DFT results

[r2SCAN meta-GGA] amorphous In-Ga-Zn-O (In:Ga:Zn = 1:1:2), Zn atom (bonded to 5 O; to 4 O without the defect; 2.49 Å from the defect) at interstitial H (charge +1; as a hydroxyl; nearest metals Ga at 2.4 Å, Zn at 2.5 Å, Zn at 2.6 Å, Zn at 2.8 Å and Ga at 2.9 Å) (remark: such values missed their lab check; a learned potential made the glass): nuclear quadrupole coupling constant C_Q of ⁶⁷Zn = -25.3 MHz, asymmetry parameter of the nuclear quadrupole interaction = 0.15
[r2SCAN meta-GGA] non-polar orthorhombic (Pbcn) Hf0.5Zr0.5O2 with Te on 6.25% of the cation sites, stress-free, one quasi-random Hf15Zr15Te2O64 cell (remark: not checked against measurements): ΔE relative to the polar Pca2_1 phase = 56.4 meV per formula unit
[DFT (PBEsol)] NbOI2-type NbOCl2 monolayer, εxx = εyy = +1%, geometry optimized from a polar structure (remark: not checked against measurements): valence band edge Ev relative to the vacuum above the top surface = -5.932 eV, energy of the conduction band bottom with the top-side vacuum level set to zero = -5.064 eV
[HSE06 on r2SCAN+rVV10 geometries] planar-constrained hexagonal h-AlN with 4.17% of the cations replaced by B, film constrained in plane to the (0001) net of the wurtzite phase, equibiaxial strain -2%, alloy modeled by one Al46B2N48 SQS (remark: not checked against measurements): relative energy (wurtzite film = 0) = 569.4 meV per formula unit
[RPBE//rev-vdW-DF2] phosphorus adatom layer on the silicon-terminated Mo5Si3(110) surface, slab cell with a surface area of 1.01 nm² (remark: not checked against measurements): average formation energy per adsorbate at a coverage of 15.9 nm⁻², relative to gas-phase PH3 and H2 = 0.00 eV, average formation energy per adsorbate at a coverage of 16.9 nm⁻², relative to gas-phase PH3 and H2 = 0.03 eV, average formation energy per adsorbate at a coverage of 17.9 nm⁻², relative to gas-phase PH3 and H2 = 0.09 eV
[RPBE//rev-vdW-DF2] layer of atomically adsorbed nitrogen on the (110) face of tetragonal MoSi2 terminated by molybdenum and silicon, slab cell with a surface area of 1.25 nm² (remark: not checked against measurements; the surface itself rearranges; lies above a mixture of thinner and denser layers in rev-vdW-DF2; may be far too high, as forms that rebuild the surface were set aside): mean formation energy per adsorbate at 12.8 per nm², against N2(g) = 0.11 eV
[harmonic transition-state theory on rev-vdW-DF2] reaction Al(N(CH3)2)(iPr-amd)* → Al(iPr-amd)* + N(CH3)2* on Al-terminated θ-CuAl2(001), iPr-amd: N,N'-diisopropylacetamidinate (remark: this method missed its lab check on barriers): log10(k1/s⁻¹), forward step, T = 200 °C = 3.4, log10(k1/s⁻¹), forward step, T = 300 °C = 5.3, log10(k1/s⁻¹), forward step, T = 400 °C = 6.6, log10(k_rev/s⁻¹) at 300 °C, per site at unit coverages = 9.8
[r2SCAN+rVV10] CO2 on an a-InGaZnO4 surface with an OH density of 6.9 nm⁻², adsorbed as the whole molecule, 0.86 per square nanometre (remark: one small patch, and a learned potential made the glass; the surface is metastable, as it has a lower form; at best metastable, as a reacted form is lower in r2SCAN+rVV10; a bond of the surface opens): surface preparation energy (distortion to the adsorption geometry) = 2.21 eV, ΔE_def of the adsorbate = 2.88 eV, interaction energy of the deformed adsorbate and surface = -5.95 eV, nonlocal vdW term of the adsorption energy = -0.23 eV, ΔZPE_ads = 0.07 eV, highest harmonic vibrational frequency of the adsorbate = 1718 cm^-1
[HSE06+rVV10 on r2SCAN+rVV10 geometries] single Ga atom on freestanding 1T-SnS2 monolayer with two S vacancies at nearest sites on opposite faces (remark: the same calculation in r2SCAN+rVV10 missed its lab check): adsorption energy at the most stable site, relative to the isolated atom (positive = bound) = 2.11 eV, energy of the lowest-energy site referenced to the adatom on the pristine sheet = 0.10 eV
[rev-vdW-DF2] Ti(OiPr)4 adsorbed on bare Co(0001), adsorbed as the whole molecule, 0.68 per square nanometre: minimum O-Co distance between adsorbate O and surface Co = 2.09 Å
[transition-state theory on HSE06-D3(BJ)//r2SCAN+rVV10] otherwise H-covered Si(001)-2×1, reaction GeCl4(g) → GeCl3* + Cl* (dissociative adsorption; GeCl3 goes to the Si atom and Cl to the Ge atom) at neighbouring atoms of two dimers in one row (bare Si and bare Ge), 2.36 nm² cell (remark: r2SCAN+rVV10 missed its lab check on barriers; a lower path may exist): log10 of the rate constant in s⁻¹ from the adsorbed state at 800 °C = 11.4, log10 of the rate constant in s⁻¹ from the adsorbed state at 1000 °C = 11.6
[RPBE on r2SCAN geometries] W vacancy in amorphous Ni55W45, site average (remark: not checked against measurements; a learned potential made the glass; only 1 site gave a value; sites were chosen for an easy hop of the host's atom): vacancy migration energy by exchange with an adjacent W atom = 0.91 eV
[DD-PBE0 on HSE06 geometries] B4 ZnO, N–Zn complex (N_O–Zn_i), charge +2, spin 1/2, about C1 symmetry, nucleus: Zn with 3 O at 1.88 to 2.04 Å, 1 N at 2.04 Å and 1 Zn at 2.51 Å, 2.04 Å from the atom with the most spin: quadrupole coupling constant of ⁶⁷Zn = -27.1 MHz, ∫(ρ↑ − ρ↓) dV over the atom's Voronoi cell = 0.010 electrons
[DFT (PBEsol)] Al-Ta co-doped m-Hf0.5Zr0.5O2 (P21/c), 6.25 cat% Al and 6.25 cat% Ta, unstressed, disorder represented by a single Hf14Zr14Al2Ta2O64 quasirandom cell (remark: not checked against measurements): pseudocubic short-axis length = 5.084 Å, intermediate-length cell edge in the pseudocubic setting = 5.140 Å, longest cell edge in the pseudocubic setting = 5.282 Å
[harmonic transition-state theory on optB88-vdW//rev-vdW-DF2] elementary step SiClN(CH3)2* + * → SiN(CH3)2* + Cl* on Mo3Si(110) with Si termination (remark: the same calculation in rev-vdW-DF2 missed its lab check on barriers): log10(k1/s⁻¹), forward step, T = 200 °C = 8.2, log10(k1/s⁻¹), forward step, T = 300 °C = 9.3, log10(k1/s⁻¹), forward step, T = 400 °C = 10.0, log10(k_rev/s⁻¹) at 300 °C, per site at unit coverages = 12.1
[r2SCAN meta-GGA] Al3Sc (Pm-3m), C trapped at a vacancy of Sc, C next to 4 Al and 1 Sc (remark: not checked against measurements; a site further from the vacancy may bind it more): vacancy trapping energy of interstitial carbon neglecting zero-point energy (positive when trapping is favorable) = -0.14 eV, interstitial C–vacancy binding energy including zero-point energy (positive = attractive) = -0.14 eV